MACE-MPA-0 (machine-learned potential) run on hexagonal Sc3Ir2Mg3 intermetallic (P-62m) finished: enthalpy of formation = -0.50 eV atom⁻¹
SevenNet-l3i5 (machine-learned potential) run on rhombohedral Au3AsSe3 (R3c) finished: mean atomic volume = 24.7 A^3/atom
LDA run on V2Ta Laves phase (Fd-3m) finished: electronic DOS in a window of about ±0.2 eV centered on the Fermi energy = 1.533 states/eV per atom
PET-OMat-S (machine-learned potential) run on tetragonal HfMn2Ni9 intermetallic (P4/mmm) finished: GH = 86.21 GPa, polycrystalline Young's modulus (Hill) = 221.8 GPa, C11 = 248.4 GPa, C12 = 131.7 GPa, C13 = 139.5 GPa, C33 = 238.8 GPa
MACE-MPA-0 (machine-learned potential) run on cubic zirconium ruthenium cobalt germanide ZrRuCoGe (P-43m) finished: polycrystalline transverse sound velocity = 2.542 km s⁻¹, Debye temperature from elastic constants = 348.5 K
MS1 run on rhombohedral hafnium aluminum sulfide HfAlS2 (R-3m), same cell size and shape as HfInS2 finished: electronic DOS in a window of about ±0.2 eV centered on the Fermi energy = 0.406 states/eV per atom, mean Fermi velocity ⟨vF⟩ = 5.930 10⁵ m/s
PBEsol run on tetragonal nickel gold copper nitride Ni2AuCuN (P4/mmm) finished: electronic DOS in a window of about ±0.4 eV centered on the Fermi energy = 0.588 states/eV per atom
r2SCAN run on trigonal strontium calcium oxide SrCaO2 (P-3m1) finished: total energy minus that of the P-3m1 configuration in which 25% of pairs are unlike = 0.546 meV/atom